Within r2SCAN+rVV10, Pt5S8Se2 (space group P-3m1) is found to have a calculated smallest direct gap of 1.012 eV.